PBEsol+SOC gives ScPt2In (P4/mmm) (remark: doubtful) a ⟨vF⟩ of 5.424 10⁵ m/s.

In the lab, unstrained Pt (Fm-3m) shows a resistivity of 11 μΩ cm (bulk) and an electron–phonon coupling constant of 0.6 (empirical, from tunnelling, Tc and specific heat). In the lab, unstrained Pt (fcc, Fm-3m) shows a resistivity of 11 μΩ cm. PBEsol gives fcc platinum (under biaxial strain of +2.25% in the (111) plane) a phonon-limited basal-plane resistivity at 300 K of 9.023 μΩ-cm, a phonon resistivity ρph parallel to c at T = 300 K of 7.577 μΩ-cm, an electron-phonon coupling strength λ of 0.587 and an average distance an electron travels between collisions at 300 K of 5.703 nm.

PBEsol+SOC predicts that InGaSb2 (Pmm2) (remark: doubtful: it includes the strain energy of another functional's geometry) has a ΔHf of 0.0 eV atom⁻¹.

PBEsol predicts that rhombohedral Ba3 Lu4 O9 (R32) has a lowest optical-branch frequency at the BZ center (negative for an imaginary mode) of 17.49 cm^-1, a mean high-frequency relative permittivity of 4.420, a polarization-averaged long-wavelength refractive index of 2.102 and a linear birefringence (e-ray index minus o-ray index) of 0.048.

LDA gives L12 Cu3Al (Pm-3m) an atomic volume of 12 A^3/atom.

PBEsol predicts that rhombohedral In2 Mg1 O6 Si1 (R-3) has an εs of 22.

PET-OMat-S (machine-learned potential) predicts that rhombohedral ordered Sn0.75Ge0.25O (R3) has an atomic volume of 18 A^3/atom.

r2SCAN predicts that tetragonal strontium magnesium tetrafluoride (SrMgF4) (I41/a) (remark: doubtful: the cell is unstable against strain in DFT) has an elastic stiffness c11 of 103.5 GPa, an elastic stiffness c12 of 62.42 GPa, an elastic stiffness c13 of 40.74 GPa, an elastic stiffness c33 of 94.95 GPa and an elastic stiffness c44 of 21.76 GPa.

PET-OMAD-S (machine-learned potential) gives LuZr3N4 (Pm-3m) a polycrystalline longitudinal elastic wave velocity vl of 6.934 km/s, a transverse elastic wave velocity in the polycrystal of 4.133 km/s and a ΘD (elastic) of 595.9 K.

PET-OMat-S (machine-learned potential) gives L12 Pd3Sn (under biaxial strain of +2.4% in the (001) plane) (remark: without LO-TO splitting) a highest optical phonon frequency at Γ of 187 cm^-1.

r2SCAN gives monoclinic Ag1 Se4 Sr2 Y1 (P2/m) (P = 8 GPa) an εs of 13.

r2SCAN predicts that tetragonal Ag1 Al1 Ca2 Te4 (I-42m) has a crystal density of 4.036 g/cc, a mean NN distance of 2.769 Å, a unit cell dimension a of 6.642 Å, a c lattice constant of 13.53 Å and a mean distance between the calcium site and the 4 closest atoms of 3.046 Å.

PET-OMAD-S (machine-learned potential) predicts that ZrIrSi (Pnma) has a Hill-averaged shear modulus GH of 95.40 GPa, a Hill Young's modulus EH of 245.7 GPa, a polycrystalline Poisson's ratio ν (Hill average) of 0.287, a polycrystalline longitudinal elastic wave velocity vl of 5.409 km/s, a transverse elastic wave velocity in the polycrystal of 2.955 km/s and a ΘD (elastic) of 391.1 K.

PBEsol predicts that tetragonal Al2 In2 P1 Sb3 (P-4m2) (remark: without LO-TO splitting) has a highest optical phonon frequency at Γ of 331 cm^-1.

r2SCAN predicts that hexagonal Al1 Lu1 Sn1 (P-6m2) has a ΔHf of -0.3 eV atom⁻¹.

r2SCAN gives BeZn3Te4 (P-43m) (-1.5% biaxial strain in the (001) plane) a crystal density of 5.584 g/cc, a mean NN distance of 2.530 Å, a smallest first-neighbour distance of beryllium of 2.473 Å, a longest Be bond length in the first coordination shell of 2.473 Å and a strain perpendicular to the (001) plane of 1.498 %.

PBEsol gives orthorhombic titanium orthosilicate (TiSiO4) (Cmmm) (+3% shear, axes [010] and [001]) a lowest optical-branch frequency at the BZ center (negative for an imaginary mode) of 90.53 cm^-1, an isotropic average of the lattice thermal conductivity tensor at 300 K of 24.20 W/mK and a mean κ_lat of the monoisotopic crystal at T = 300 K of 24.38 W/mK.

PBEsol gives orthorhombic Ag3 Au1 P2 Sb2 Sr4 (Imm2) a DOS within ~0.4 eV of EF of 0.165 states/eV per atom, a Hill-averaged shear modulus GH of 32.49 GPa, a Hill Young's modulus EH of 81.71 GPa, a frequency of the highest optical mode at Γ in the computed cell of 236.8 cm^-1, an energy relative to the composition-weighted average of Sr2Ag2PSb and Sr2Au2PSb in their P-6m2 forms of 2.331 meV per atom and a polycrystalline Poisson's ratio ν (Hill average) of 0.257.

HSE06 predicts that cubic Mo1 O6 Ra2 Y1 (Fm-3m) (under biaxial strain of -0.75% in the (001) plane) has an atomic volume of 15 A^3/atom.

vdW-DF3-opt2 gives trigonal Br6 Cd1 Cs1 Y1 (P312) (remark: doubtful: it relaxed to a cell whose proportions differ from the given one's by over 8%) a ΔHf of -1.8 eV atom⁻¹.

r2SCAN gives tetragonal Ge2 La1 Mg1 (P4/mmm) a crystal density of 5.577 g/cc, a mean NN distance of 3.142 Å, a unit cell dimension a of 4.682 Å, a c lattice constant of 4.190 Å and a mean distance between the germanium site and the 12 closest atoms of 3.198 Å.

PBEsol gives orthorhombic Cd2 Pb1 Te3 (Imm2) an atomic volume of 38 A^3/atom.

PBEsol predicts that In4Ga2NPSb4 (Pmm2) has an atomic volume of 27 A^3/atom.

PBEsol predicts that K3ScCl6 (R-3) has an atomic volume of 30 A^3/atom.

r2SCAN gives full-Heusler Co2FeAl (-1.2% [001] uniaxial strain) a lowest optical-branch frequency at the BZ center (negative for an imaginary mode) of 255.4 cm^-1.

r2SCAN+D3(BJ) predicts that triclinic Ag2 As1 Li1 Se3 Te1 (P1) (remark: doubtful: it includes the strain energy of another functional's geometry) has a ΔHf of -0.3 eV atom⁻¹.

r2SCAN+D3(BJ)-ATM gives tetragonal Cd2 Ge1 N4 Si1 (I-4) an atomic volume of 12 A^3/atom.

PET-OMat-S (machine-learned potential) gives LaAg5 (P6/mmm) an atomic volume of 22 A^3/atom.

rVV10 predicts that CoV2S6 (C2/m) has a ΔHf of -0.8 eV atom⁻¹.

PBEsol predicts that tetragonal ordered AlAs0.8Sb0.2 (I-4) has a computed bandgap of 1.3 eV.

MACE-MPA-0 (machine-learned potential) predicts that tetragonal ordered ZnS0.5Se0.5 (I-42d) has a lowest optical-branch frequency at the BZ center (negative for an imaginary mode) of 74.83 cm^-1.

r2SCAN+rVV10+SOC gives monoclinic Br1 C3 N1 (P21/m) an effective mass of electrons of 0.97 m₀.